Simulation summary

[B3LYP-D4/C-PCM] the first intermediate in the aqueous cleavage of the Si-Si bond of Si(SiH3)2(OH)-SiH3 (a cluster model of silicon) by OH⁻, 3 further explicit waters, etchant at 1 mol/L, associative path; at this point: adduct: internuclear distance of the scissile Si–Si bond to the leaving group = 2.500 Å
[B3LYP-D4/C-PCM] intermediate in the aqueous oxidation of the Si-Si bond of Si(OH)-Si under the dimer of a nine-atom cage cut from Si(100) and capped with H (a cluster model of silicon) by H2O2, 3 further explicit waters, etchant at 1 mol/L, multistep oxidation; at this point: adduct: internuclear distance of the scissile Si–Si bond to the leaving group = 2.384 Å
[B3LYP-D4/C-PCM] first intermediate in the aqueous cleavage of the Si-Si bond of Si(OH)3-SiH3 (a cluster model of silicon) by OH⁻, 2 further explicit waters, etchant at 1 mol/L, associative path; at this point: adduct: internuclear distance of the scissile Si–Si bond to the leaving group = 2.367 Å
[B3LYP-D4/C-PCM] third transition state in the aqueous cleavage of the Si-Si bond of SiHF2-SiH3 (a cluster model of silicon) by F⁻, 3 further explicit waters, etchant at 1 mol/L, associative path; at this point: Si-Si breaks: internuclear distance of the scissile Si–Si bond to the leaving group = 3.216 Å, imag. freq. (abs. value) = 110 cm-1
[B3LYP-D4/C-PCM] second transition state in the aqueous cleavage of the Si-Si bond of SiH3-SiH3 (a cluster model of silicon) by water (helped by F⁻), 3 further explicit waters, etchant at 1 mol/L, direct path with no adduct; at this point: 3 H transfers: internuclear distance of the scissile Si–Si bond to the leaving group = 4.087 Å, imag. freq. (abs. value) = 948 cm-1
[ωB97X-D3(BJ)] gaseous Si(SiH3)Cl3, name: trichloro(silyl)silane: separation between the silicon atoms = 2.315 Å, r(Si-Cl) (center to ligand) = 2.038 Å, Cl-Si-Cl angle (at the central atom) = 108 degrees, Cl-Si-Si angle (at the central atom) = 111 degrees
[B3LYP-D4/C-PCM] first transition state in the aqueous oxidation of the Si-Si bond of SiH(GeH3)(SiH3)-SiH3 (a cluster model of SiGe) by HO2⁻, 3 further explicit waters, etchant at 1 mol/L, multistep oxidation; at this point: Si-O forms (remark: the vibrations don't confirm a saddle): internuclear distance of the scissile Si–Si bond to the leaving group = 2.341 Å, imag. freq. (abs. value) = 21 cm-1
[B3LYP-D4/C-PCM] the first transition state in the aqueous oxidation of the Si-Si bond of Si(SiH3)2(OH)-SiH3 (a cluster model of silicon) by HO2⁻, 4 further explicit waters, etchant at 1 mol/L, multistep oxidation; at this point: Si-O forms: internuclear distance of the scissile Si–Si bond to the leaving group = 2.351 Å, imag. freq. (abs. value) = 92 cm-1, interatomic distance r(Si-O) for the developing bond = 2.329 Å, bond angle between the attacking and departing groups = 81 °
[B3LYP-D4/C-PCM] intermediate in the aqueous oxidation of the Si-Si bond of SiH2(OH)-SiH2OH (a cluster model of silicon) by HO2⁻, 3 further explicit waters, etchant at 1 mol/L, multistep oxidation; at this point: adduct: internuclear distance of the scissile Si–Si bond to the leaving group = 2.355 Å
[B3LYP-D4/C-PCM] first transition state in the aqueous cleavage of the Si-Si bond of Si(SiH3)3-SiH3 (a cluster model of silicon) by HF, 3 further explicit waters, etchant at 1 mol/L, associative path; at this point: Si-F forms: internuclear distance of the scissile Si–Si bond to the leaving group = 2.334 Å, imag. freq. (abs. value) = 70 cm-1, interatomic distance r(Si-F) for the developing bond = 2.205 Å, bond angle between the attacking and departing groups = 77 °
[B3LYP-D4/C-PCM] second transition state in the aqueous oxidation of the Si-Si bond of SiHF2-SiH3 (a cluster model of silicon) by peracetic acid, 3 further explicit waters, etchant at 1 mol/L, multistep oxidation; at this point: 2 Si-O bonds form, Si-Si breaks and O-O breaks: internuclear distance of the scissile Si–Si bond to the leaving group = 2.444 Å, imag. freq. (abs. value) = 476 cm-1, interatomic distance r(Si-O) for the developing bond = 2.849 Å, bond angle between the attacking and departing groups = 105 °
[ωB97X-D3(BJ)] reaction SiH3I(g) + SiH4(g) → Si2H6(g) + HI(g): Si-Si distance (new bond in the first product) = 2.33 Å, Si-Si Mayer bond order (new bond in the first product) = 0.95, net atomic charge on the first product's reaction-site Si from Hirshfeld population analysis = 0.20 e, distance between the newly bonded H and I atoms in the second product = 1.61 Å, Mayer bond order of the new H-I bond in the second product = 0.99